Computed values

Within BEEF-vdW, a free-standing 2D crystal of SnZrHf2S8 (C2/m) (1-layer slab) is found to have a mean electron effective mass of 0.40 m_e. Within GGA-PBEsol, ThBa2Li2S5 (C2/m) is found to have a mean electron effective mass of 0.54 m_e. Within r2SCAN meta-GGA, Rb2H2Te (C2/c) is found to have a mean electron effective mass of 0.97 m_e. Within GGA-PBEsol, K2Sb2STe3 (P1) is found to have a mean electron effective mass of 0.35 m_e. A free-standing 2D crystal of ordered InSiTe2.5S0.5 was studied in r2SCAN meta-GGA, where its mean electron effective mass equals 0.37 m_e. Within r2SCAN meta-GGA, Cs3Ag2Cl3Br2 (I4/mmm) is found to have a mean electron effective mass of 0.35 m_e. In3Al2PAs4 (Imm2) was studied in r2SCAN meta-GGA, where its mean electron effective mass equals 0.08 m_e. Within r2SCAN meta-GGA, Cd3BeTeSe3 (R3m) is found to have a mean electron effective mass of 0.14 m_e. Within r2SCAN meta-GGA, Pb3MgTeS2Se (P1) is found to have a mean electron effective mass of 0.26 m_e. Within r2SCAN+D3(BJ), AuRbCsCl (R3m) is found to have a mean electron effective mass of 0.45 m_e. Within DFT-LDA, a free-standing 2D crystal of Sn3Se2S4 (P-1) (thickness of 2 layers) (remark: doubtful) is found to have a mean electron effective mass of 0.34 m_e. Mg2HgSeSTe (Cm) was studied in HSE06 hybrid DFT, where its mean electron effective mass equals 0.14 m_e. Within r2SCAN meta-GGA, SrCa5Ga4P8 (C2) is found to have a mean electron effective mass of 0.40 m_e. Hf2Zr2S7Se (Cm) was studied in DFT-LDA (remark: doubtful), where its mean electron effective mass equals 0.56 m_e. A sheet of InSbS (Cm) (1 layer) was studied in r2SCAN+D3(BJ), where its mean electron effective mass equals 0.70 m_e. CsTe (Pbam) was studied in GGA-PBEsol, where its mean electron effective mass equals 0.94 m_e.